DFT results

| Crystal | System | Functional | Remark | Result |
|---|---|---|---|---|
| bare alpha-Al2O3 (0001) | surface Al atom (bonded to 3 O, and to F of the adsorbate; 0.5 Å above the adsorbate-free surface's top heavy atom) beside reacted HF (split into F (on Al) and H (on O)), surface concentration Γ = 0.73 nm⁻² | r2SCAN ΔSCF on r2SCAN+rVV10 geometries | its lab check passed, but had no case like this; its calibration, in a metal, may not carry over; other products may be lower | core-level Al 2p3/2 binding energy (from the vacuum level of the adsorbate-free surface, calibrated to one measured line) 78.59 eV |
| clean (110)-oriented NiAl surface | surface Al atom (bonded to 6 Ni and 4 Al, and to C of the adsorbate; level with the adsorbate-free surface's top heavy atom) beside reacted CF (split into C (on Al and Ni) and F (on Al)), surface concentration Γ = 1.08 nm⁻² | RPBE ΔSCF on r2SCAN+rVV10 geometries | its lab check passed, but had no case like this; its calibration, in a metal, may not carry over; other products may be lower | core-level Al 2p3/2 binding energy (from the Fermi level, calibrated to one measured line) 72.63 eV |